Cleavage along a (001) plane doped with B at Si sites in MoSi₂ [I4/mmm] (C11b, B areal density 2.44 atoms/nm², i.e. 1 per 4 primitive cells of the cleavage plane, no net charge, cleavage between layers separated by 1.33 Å, symmetric Si termination) was studied in r2SCAN, where its traction at a rigid opening displacement of 0.25 Å equals 27.7 GPa, its traction at a rigid opening displacement of 0.45 Å equals 34.7 GPa, its traction at a rigid opening displacement of 0.57 Å equals 35.5 GPa, its traction at a rigid opening displacement of 0.65 Å equals 35.2 GPa, its traction at a rigid opening displacement of 0.9 Å equals 31.2 GPa and its traction at a rigid opening displacement of 1.4 Å equals 18.7 GPa. Cleavage along a (0001) plane doped with Zn at Ru sites in Ru [P6₃/mmc] (1 Zn per 4 primitive in-plane unit cells (planar density 3.95 × 10¹⁴ cm⁻²), electrically neutral cell, fracture plane between layers initially 2.13 Å apart) was studied in r2SCAN (remark: r2SCAN probably overstates the clean faces' magnetism), where its traction at a rigid opening displacement of 0.25 Å equals 28.6 GPa, its traction at a rigid opening displacement of 0.45 Å equals 33.8 GPa, its traction at a rigid opening displacement of 0.55 Å equals 34.3 GPa, its traction at a rigid opening displacement of 0.65 Å equals 33.8 GPa, its traction at a rigid opening displacement of 0.9 Å equals 29.6 GPa and its traction at a rigid opening displacement of 1.4 Å equals 18.5 GPa. Within r2SCAN, cleavage on the (10-11) plane of Ti [P63/mmc] (cut between atomic planes 1.86 Å apart) (remark: in r2SCAN the structure is unstable, or nearly so, even before it's strained; r2SCAN probably overstates the clean faces' magnetism) is found to have a traction at a rigid opening displacement of 0.15 Å of 9.70 GPa, a traction at a rigid opening displacement of 0.3 Å of 15.3 GPa, a traction at a rigid opening displacement of 0.45 Å of 14.5 GPa, a traction at a rigid opening displacement of 0.6 Å of 16.1 GPa, a traction at a rigid opening displacement of 0.8 Å of 18.2 GPa and a traction at a rigid opening displacement of 1.05 Å of 18.9 GPa. Within r2SCAN, decohesion between adjacent (111) planes in SrO [Fm3̄m] (complementary Sr- and O-terminated surfaces, initial interplanar distance 1.49 Å at the cleavage plane) is found to have a traction at a rigid opening displacement of 1.05 Å of 42.0 GPa, a traction at a rigid opening displacement of 1.4 Å of 36.4 GPa, a traction at a rigid opening displacement of 1.9 Å of 20.6 GPa, a traction at a rigid opening displacement of 2.6 Å of 8.30 GPa and a traction at a rigid opening displacement of 3.6 Å of 2.65 GPa. Cleavage along a (0001) plane doped with Ta at Co sites in Co [P6₃/mmc] (1 Ta per 4 primitive in-plane unit cells (planar density 4.78 × 10¹⁴ cm⁻²), electrically neutral cell, fracture plane between layers initially 1.98 Å apart) was studied in PBEsol, where its traction at a rigid opening displacement of 0.25 Å equals 27.9 GPa, its traction at a rigid opening displacement of 0.45 Å equals 35.1 GPa, its traction at a rigid opening displacement of 0.55 Å equals 35.8 GPa, its traction at a rigid opening displacement of 0.65 Å equals 35.2 GPa, its traction at a rigid opening displacement of 0.9 Å equals 30.8 GPa and its traction at a rigid opening displacement of 1.4 Å equals 18.9 GPa. Cleavage on the (311) plane of RuAl [Pm-3m] (cut between atomic planes 0.45 Å apart, with Ru outermost on one side and Al on the other) was studied in r2SCAN (remark: r2SCAN probably overstates the clean faces' magnetism), where its traction at a rigid opening displacement of 1.4 Å equals 23.0 GPa, its traction at a rigid opening displacement of 1.9 Å equals 13.6 GPa, its traction at a rigid opening displacement of 2.6 Å equals 5.89 GPa and its traction at a rigid opening displacement of 3.6 Å equals 1.68 GPa. Within r2SCAN, cleavage on the (310) plane of C [Fd-3m] (a cut that shares one atomic plane's atoms between the two sides) (remark: this cut was chosen for its relaxed work, and a flat one may break fewer bonds) is found to have a traction at a rigid opening displacement of 1.05 Å of 74.9 GPa, a traction at a rigid opening displacement of 1.4 Å of 38.8 GPa, a traction at a rigid opening displacement of 1.9 Å of -1.02 GPa, a traction at a rigid opening displacement of 2.6 Å of 0.79 GPa and a traction at a rigid opening displacement of 3.6 Å of 0.49 GPa. Within r2SCAN, cleavage along a (011̄2) plane doped with Ca at Al sites in Al₂O₃ [R3̄c] (corundum-type structure, 2.05 Ca per nm² or 1 per 2 primitive cells of the plane, neutral cell, cut between atomic planes 1.35 Å apart, with O outermost on both sides) is found to have a traction at a rigid opening displacement of 2.2 Å of 3.76 GPa. Decohesion between adjacent (101̄0) planes in Ti₂AlC [P6₃/mmc] (MAX-phase structure, a corrugated cut whose sides interlock by 0.88 Å, with Al outermost on both sides) was studied in r2SCAN (remark: r2SCAN probably overstates the clean faces' magnetism; this cut was chosen for its relaxed work, and a flat one may break fewer bonds), where its traction at a rigid opening displacement of 1.05 Å equals 23.5 GPa, its traction at a rigid opening displacement of 1.4 Å equals 15.6 GPa, its traction at a rigid opening displacement of 1.9 Å equals 6.92 GPa, its traction at a rigid opening displacement of 2.6 Å equals 2.48 GPa and its traction at a rigid opening displacement of 3.6 Å equals 1.02 GPa.